Calculated properties

Ca<sub>3</sub>Ag<sub>2</sub>Al<sub>7</sub> (R-3m) by r2SCAN → rms displacement along one axis at 298 K (Ca) 0.094 Å, rms displacement along one axis at 298 K (Ag) 0.102 Å, rms displacement along one axis at 298 K (Al) 0.091 Å
Ba<sub>2</sub>YWO<sub>6</sub> (P4<sub>2</sub>/m) by r2SCAN+U and HSE06 → strongest infrared line 554 cm-1, strongest infrared line's intensity 2637 km/mol, total infrared intensity 11418 km/mol, highest polar longitudinal frequency 702 cm-1
CaAl<sub>2</sub>Si<sub>2</sub> (P-3m1) by r2SCAN (remark: without LO-TO splitting) → highest zone-center phonon 384 cm⁻¹
Na<sub>2</sub>Cu<sub>4</sub>S<sub>3</sub> (C2/m), electrons in the conduction band by HSE06 with spin–orbit coupling → Seebeck coefficient at 300 K (doping 1e+18 per cm³) -385 μV/K, Seebeck coefficient at 300 K (doping 1e+19 per cm³) -199 μV/K, Seebeck coefficient at 300 K (doping 1e+20 per cm³) -72 μV/K, Seebeck coefficient at 300 K (doping 1e+21 per cm³) -31 μV/K
YMgGa (P-62m), mobile holes (h⁺) by r2SCAN with spin–orbit coupling (remark: The undoped crystal's own electrons and holes change the coefficient by 10 μV/K or more up to 10²⁰ per cm³ at 300 K, up to 10²¹ at 600 K and up to 10²¹ at 900 K, and the second set's often at heavier doping and lower temperature too. Those values, of which some even have their sign reversed, hang on the overlap, and on giving electrons and holes the same relaxation time. r2SCAN can close a real gap. HSE06 gives these bands no gap) → Seebeck coefficient at 600 K (doping 1e+18 per cm³) -30 μV/K, Seebeck coefficient at 600 K (doping 1e+19 per cm³) -29 μV/K, Seebeck coefficient at 600 K (doping 1e+20 per cm³) -24 μV/K, Seebeck coefficient at 600 K (doping 1e+21 per cm³) 45 μV/K
olivine-type Tm<sub>2</sub>ZnS<sub>4</sub>, at a temperature of 300 K by r2SCAN → frequency below which heat is carried (50%) 32 cm-1, frequency below which heat is carried (90%) 70 cm-1
ZnCo2SbO6 (P1), at 300 K by r2SCAN+U → cubic forces at classical thermal displacements percent of harmonic 15, four phonon percent of heat carrying phonons scattering 7, tunnelling percent of conductivity 5
BiAsO<sub>3</sub> (P2<sub>1</sub>/c) by r2SCAN and r2SCAN+rVV10 → electronic permittivity 5.11, ionic permittivity 13.7, refractive index 2.26, birefringence 0.094, reflectance below the gap 0.149, electronic polarisability 10.3 Å³ per formula unit
CaGa<sub>2</sub>As<sub>2</sub>O<sub>7</sub> (R32) by r2SCAN → computed least direct gap 4.51 eV
strontium amide (P2<sub>1</sub>/c) by r2SCAN → mean on site force constant (Sr) 109 N/m, mean on site force constant (N) 499 N/m, mean on site force constant (H) 245 N/m
ScAlWO<sub>6</sub> (P-31c), mobile holes (h⁺) by HSE06 with spin–orbit coupling → Seebeck coefficient at 900 K (doping 1e+18 per cm³) 849 μV/K, Seebeck coefficient at 900 K (doping 1e+19 per cm³) 650 μV/K, Seebeck coefficient at 900 K (doping 1e+20 per cm³) 452 μV/K, Seebeck coefficient at 900 K (doping 1e+21 per cm³) 256 μV/K
Sr<sub>2</sub>Mn(OH)<sub>6</sub> (P2<sub>1</sub>/c) by HSE06 → electronic permittivity 2.84, refractive index 1.69, birefringence 0.005, reflectance below the gap 0.065, electronic polarisability 13.5 Å³ per formula unit